kravtsovite (PdAg₂S) by hybrid DFT (HSE06) -> calculated band gap 0.0 eV